DFT results

Task: estimate the GGA-PBEsol result for pyrochlore Mn2Y2O7 (+2% biaxial strain in the (110) plane, other dimensions held).
Answer: average nearest-neighbor distance ⟨d_NN⟩ 1.987 Å, shortest Mn–X distance (X in the first shell) 1.911 Å and longest Mn bond length in the first coordination shell 1.941 Å

Q: What does GGA-PBE give for NaBiS2 (R-3m) (-1% biaxial strain in the (0001) plane)?
A: The a-axis length is 4.028 Å, the lattice constant c is 20.60 Å, the density is 5.095 g/cm³, the average nearest-neighbor distance ⟨d_NN⟩ is 2.868 Å, the shortest Na–X distance (X in the first shell) is 2.939 Å and the longest Na bond length in the first coordination shell is 2.939 Å.